Computed values

r2SCAN+rVV10 predicts that NaTlThCl6 (space group P-31c) has a DOS effective mass md* of the conduction band of 26 m_0, a conduction-band effective DOS at room temperature of 3.3e+21 cm⁻³, an energy of the next conduction band above the lowest one of 0.00 eV, a hole effective mass of 1.0 m_0, a DOS effective mass m*_DOS (holes) of 0.96 m_0 and a valence band effective density of states Nv at room temperature of 2.4e+19 cm⁻³.

r2SCAN+rVV10 predicts that C₉H₉F₃N₂O₃S (space group P2₁, No. 4) has a DOS effective mass md* of the conduction band of 22 m_0, a conduction-band effective DOS at room temperature of 2.5e+21 cm⁻³, an energy of the next conduction band above the lowest one of 0.00 eV, a hole effective mass of 20 m_0, a DOS effective mass m*_DOS (holes) of 13 m_0 and a valence band effective density of states Nv at room temperature of 1.2e+21 cm⁻³.

r2SCAN+rVV10 predicts that Al₂CuCsBr₈ (space group P3̄, No. 147) has a DOS effective mass md* of the conduction band of 0.36 m_0, a conduction-band effective DOS at room temperature of 5.5e+18 cm⁻³, an energy of the next conduction band above the lowest one of 1.26 eV, a hole effective mass of 19 m_0, a DOS effective mass m*_DOS (holes) of 18 m_0 and a valence band effective density of states Nv at room temperature of 2e+21 cm⁻³.

r2SCAN+U gives Li4Mn3O7 (space group P-1) a DOS effective mass md* of the conduction band of 1.5 m_0, a conduction-band effective DOS at room temperature of 4.7e+19 cm⁻³, an E(next same-spin CB) − E(lowest CB) of 0.17 eV, a spin splitting between the conduction band edges of 0.57 eV, a hole effective mass of 5.9 m_0 and a DOS effective mass m*_DOS (holes) of 9.5 m_0.

r2SCAN+U gives NpCoCs₂O₆ (space group I4/mmm, No. 139) a DOS effective mass md* of the conduction band of 40 m_0, a conduction-band effective DOS at room temperature of 6.2e+21 cm⁻³, an E(next same-spin CB) − E(lowest CB) of 0.00 eV, a hole effective mass of 2.2 m_0, a DOS effective mass m*_DOS (holes) of 5.0 m_0 and a valence band effective density of states Nv at room temperature of 2.8e+20 cm⁻³.

r2SCAN+U gives MnCdO₂Cl (space group P2₁/m, No. 11) a DOS effective mass md* of the conduction band of 4.9 m_0, a conduction-band effective DOS at room temperature of 2.7e+20 cm⁻³, an E(next same-spin CB) − E(lowest CB) of 0.13 eV, a hole effective mass of 1.9 m_0, a DOS effective mass m*_DOS (holes) of 4.5 m_0 and a valence band effective density of states Nv at room temperature of 2.4e+20 cm⁻³.

r2SCAN+rVV10 gives GdLiCs₂I₆ (space group Fm3̄m, No. 225) a DOS effective mass md* of the conduction band of 27 m_0, a conduction-band effective DOS at room temperature of 3.5e+21 cm⁻³, an E(next same-spin CB) − E(lowest CB) of 0.04 eV, a spin splitting between the conduction band edges of 0.68 eV, a hole effective mass of 1.2 m_0 and a DOS effective mass m*_DOS (holes) of 4.4 m_0.

r2SCAN meta-GGA predicts that HgAg₂SiSeS₃ (space group Cm, No. 8) has a DOS effective mass md* of the conduction band of 0.19 m_0, a conduction-band effective DOS at room temperature of 2e+18 cm⁻³, an energy of the next conduction band above the lowest one of 2.06 eV, a hole effective mass of 1.0 m_0, a DOS effective mass m*_DOS (holes) of 2.3 m_0 and a valence band effective density of states Nv at room temperature of 8.7e+19 cm⁻³.

r2SCAN+rVV10 gives TmHo₂Tl₃Se₆ (space group C2/m, No. 12) a DOS effective mass md* of the conduction band of 2.4 m_0, a conduction-band effective DOS at room temperature of 9.5e+19 cm⁻³, an energy of the next conduction band above the lowest one of 0.03 eV, a hole effective mass of 0.28 m_0, a DOS effective mass m*_DOS (holes) of 0.31 m_0 and a valence band effective density of states Nv at room temperature of 4.4e+18 cm⁻³.

r2SCAN meta-GGA gives RuKCsO₄ (space group P2₁/m, No. 11) a DOS effective mass md* of the conduction band of 19 m_0, a conduction-band effective DOS at room temperature of 2e+21 cm⁻³, an E(next same-spin CB) − E(lowest CB) of 0.01 eV, a DOS effective mass m*_DOS (holes) of 19 m_0, a valence band effective density of states Nv at room temperature of 2e+21 cm⁻³ and an energy separation to the next valence band of the same spin of 0.00 eV.

r2SCAN+rVV10 predicts that C₄H₁₄MnN₈O₆ (space group P1̄, No. 2) has a DOS effective mass md* of the conduction band of 5.7 m_0, a conduction-band effective DOS at room temperature of 3.5e+20 cm⁻³, an E(next same-spin CB) − E(lowest CB) of 2.74 eV, a spin splitting between the conduction band edges of 0.02 eV, a hole effective mass of 5.1 m_0 and a DOS effective mass m*_DOS (holes) of 8.0 m_0.

r2SCAN+U+rVV10 predicts that cesium tetrachlorochromate(II) (space group Cmce, No. 64) has a DOS effective mass md* of the conduction band of 5.4 m_0, a conduction-band effective DOS at room temperature of 3.2e+20 cm⁻³, an E(next same-spin CB) − E(lowest CB) of 0.00 eV, a spin splitting between the conduction band edges of 1.82 eV, a hole effective mass of 2.0 m_0 and a DOS effective mass m*_DOS (holes) of 6.1 m_0.